Computed values

SmIr2Sn2 [I4/mmm] by HSEsol -> calculated bandgap 0.00 eV